Simulation summary

r2SCAN predicts that monoclinic Al<sub>2</sub>RuO<sub>5</sub> (space group C2/c) has a mass per unit volume of 5.13 g/cm3, an energy above the convex hull of competing phases of 76 meV/atom and a cohesive energy (E<sub>coh</sub>) of 5.90 eV per atom.
r²SCAN+rVV10 predicts that orthorhombic Ni<sub>3</sub>AgAs<sub>3</sub> (space group Imma) has a mass per unit volume of 8.26 g/cm3, a cohesive energy (E<sub>coh</sub>) of 4.10 eV per atom and a total density of states (TDOS) at E<sub>F</sub> of 0.418 per eV per atom.
r²SCAN+rVV10 predicts that tetragonal KTiO<sub>2</sub> (space group P4<sub>1</sub>2<sub>1</sub>2) has a mass per unit volume of 3.10 g/cm3, an energy above the convex hull of competing phases of 191 meV/atom and a cohesive energy (E<sub>coh</sub>) of 5.43 eV per atom.
r²SCAN+rVV10 gives monoclinic Cu<sub>2</sub>Hg<sub>2</sub>SnSe<sub>5</sub> (space group C2) a mass per unit volume of 6.88 g/cm3, an energy above the convex hull of competing phases of 14 meV/atom, a cohesive energy (E<sub>coh</sub>) of 2.97 eV per atom and a total density of states (TDOS) at E<sub>F</sub> of 0.01 per eV per atom.
r2SCAN predicts that monoclinic Ta<sub>5</sub>N<sub>3</sub> (space group C2/c) has a mass per unit volume of 15.54 g/cm3, an energy above the convex hull of competing phases of 78 meV/atom, a cohesive energy (E<sub>coh</sub>) of 7.81 eV per atom and a total density of states (TDOS) at E<sub>F</sub> of 0.39 per eV per atom.
r2SCAN predicts that orthorhombic Mn<sub>3</sub>BC (space group Cmcm) has a mass per unit volume of 6.51 g/cm3, a cohesive energy (E<sub>coh</sub>) of 4.86 eV per atom and a total density of states (TDOS) at E<sub>F</sub> of 0.467 per eV per atom.
r²SCAN+U predicts that triclinic Zr<sub>2</sub>MoO<sub>6</sub> (space group P-1) has a mass per unit volume of 6.08 g/cm3 and an energy above the convex hull of competing phases of 74 meV/atom.
r2SCAN predicts that triclinic Mg<sub>2</sub>MoO<sub>5</sub> (space group P-1) has a mass per unit volume of 4.28 g/cm3, an energy above the convex hull of competing phases of 11 meV/atom and a cohesive energy (E<sub>coh</sub>) of 5.51 eV per atom.
r2SCAN gives cubic Ti<sub>4</sub>Cu<sub>8</sub>In<sub>3</sub>Al (space group Pm-3m) a mass per unit volume of 7.66 g/cm3, a cohesive energy (E<sub>coh</sub>) of 4.00 eV per atom and a total density of states (TDOS) at E<sub>F</sub> of 0.415 per eV per atom.
r²SCAN+rVV10 gives rhombohedral Ni<sub>2</sub>Se<sub>3</sub> (space group R-3) a mass per unit volume of 6.83 g/cm3, a cohesive energy (E<sub>coh</sub>) of 3.93 eV per atom and a total density of states (TDOS) at E<sub>F</sub> of 0.398 per eV per atom.
r2SCAN predicts that rhombohedral Nb<sub>3</sub>V<sub>2</sub>Mn<sub>7</sub> (space group R3m) has a mass per unit volume of 7.61 g/cm3, a cohesive energy (E<sub>coh</sub>) of 4.28 eV per atom and a total density of states (TDOS) at E<sub>F</sub> of 0.832 per eV per atom.
r2SCAN predicts that monoclinic Cu<sub>2</sub>Al<sub>2</sub>O<sub>5</sub> (space group C2/m) has a mass per unit volume of 4.98 g/cm3, an energy above the convex hull of competing phases of 88 meV/atom and a cohesive energy (E<sub>coh</sub>) of 5.33 eV per atom.
r²SCAN+rVV10 predicts that pyrite-type platinum diphosphide (space group Pa-3) has a mass per unit volume of 9.16 g/cm3, an energy above the convex hull of competing phases of -362 meV/atom and a cohesive energy (E<sub>coh</sub>) of 5.20 eV per atom. Experiment gives it a density of 9.25 g/cm³ (pyrite type, 298 K).
r2SCAN gives Hf3In2Ga (space group I4mm) a mass per unit volume of 11.03 g/cm3, an energy above the convex hull of competing phases of 56 meV/atom, a cohesive energy (E<sub>coh</sub>) of 4.77 eV per atom and a total density of states (TDOS) at E<sub>F</sub> of 0.51 per eV per atom.
r2SCAN gives cubic MnCu<sub>4</sub>Sn (space group F-43m) a mass per unit volume of 8.56 g/cm3, an energy above the convex hull of competing phases of 5 meV/atom, a cohesive energy (E<sub>coh</sub>) of 3.72 eV per atom and a total density of states (TDOS) at E<sub>F</sub> of 0.15 per eV per atom.
r2SCAN gives orthorhombic SrAgAuGe (space group Pmmn) a mass per unit volume of 8.31 g/cm3, an energy above the convex hull of competing phases of 25 meV/atom, a cohesive energy (E<sub>coh</sub>) of 3.53 eV per atom and a total density of states (TDOS) at E<sub>F</sub> of 0.37 per eV per atom.